K2SiAs2 (Ibam), Sn substituting for Si (SnSi), 1 in every 10 substituted | HSE06 | ΔE_sub: 0.38 eV
potassium gold cadmium selenide KAuCdSe2 (P-1), neutral Se vacancy (VSe), periodic cell with 30 atoms | r²SCAN | computed largest energy gap near the Fermi level: 2.018 eV | computed E_gap (HOMO-LUMO): 2.018 eV
Ag7In3 intermetallic (C2/m), (110)-oriented surface, slab thickness = 8.1 Å | PBEsol | computed energy band gap: 0.00 eV
ordered In0.25Ga0.75Se, sheet | HSE06 (remark: doubtful) | ionization energy: 6.40 eV